{"formula": "Nb3VO8", "sg": "Pmmm", "case": "-2.4% uniaxial strain along [100], other dimensions held", "xc": "DFT (r2SCAN)", "net spin moment [Bohr magnetons per atom]": 0.2}
{"formula": "CuNiLaNaAs2", "sg": "P-6m2, no. 187", "case": "-1.6% biaxial strain in the (0001) plane", "xc": "PET-OMat-S (machine-learned potential)", "cell volume per atom [Å^3/atom]": 20}
{"formula": "LuOF", "sg": "R-3m", "xc": "SevenNet-0 (machine-learned potential)", "C44 [GPa]": 84.60, "polycrystalline Poisson's ratio ν (Hill average)": 0.292, "longitudinal sound velocity vl (polycrystalline) [km s⁻¹]": 4.987, "polycrystalline shear wave velocity [km s⁻¹]": 2.701, "θD from elastic constants [K]": 387.4}
{"formula": "intermetallic Ag2CuAu3", "sg": "P3m1, no. 156", "xc": "PET-MAD-S 1.6 (machine-learned potential)", "enthalpy of formation [eV per atom]": 0.0}
{"formula": "Ti8Si2C3N", "sg": "Cm, no. 8", "xc": "PET-OMat-S (machine-learned potential)", "cell volume per atom [Å^3/atom]": 13}
{"formula": "Ga8As3Sb5", "sg": "R3m", "xc": "MACE-MPA-0 (machine-learned potential)", "enthalpy of formation [eV per atom]": -0.2}
{"formula": "NiGe (nickel germanide)", "sg": "P4/mmm, no. 123", "case": "on the lattice of NiSi", "xc": "CHGNet 0.3.0 (machine-learned potential)", "C44 [GPa]": 35.41, "polycrystalline Poisson's ratio ν (Hill average)": 0.452, "longitudinal sound velocity vl (polycrystalline) [km s⁻¹]": 6.807, "polycrystalline shear wave velocity [km s⁻¹]": 2.008, "θD from elastic constants [K]": 305.1}
{"formula": "Ta5Ru", "sg": "C2/m", "xc": "DFT (r2SCAN)", "lattice constant a [Å]": 10.33, "cell parameter along the b axis [Å]": 3.247, "cell parameter along the c axis [Å]": 6.504, "theoretical density [g/cm^3]": 16.19, "average nearest-neighbor distance [Å]": 2.782, "β (conventional cell) [°]": 109.0}